Computed values

Calculations on a vanadium dopant on an Al site in alpha-Al2O3 in No. 167 (charge 0, spin 1, about C3 symmetry, nucleus: Al with 6 O at 1.85 to 1.97 Å, 2.81 Å from the atom with the most spin, mean of 3 alike) with HSE06 yield a quadrupole coupling eQVzz/h of ²⁷Al of 1.71 MHz, a field-gradient asymmetry η of 0.67, a net spin on the atom (in its Voronoi cell) of 0.002 electrons and a net s spin on the atom (in its PAW sphere) of 0.001 electrons.
Calculations on Os on Al's site in wurtzite AlN in P63mc (charge +3, spin 1, about C3v symmetry, nucleus: Al with 4 N at 1.85 to 2.00 Å, 3.21 Å from the atom with the most spin, mean of 6 alike) with r2SCAN on HSE06 geometries yield a quadrupole coupling eQVzz/h of ²⁷Al of 11.8 MHz and a net spin on the atom (in its Voronoi cell) of 0.011 electrons.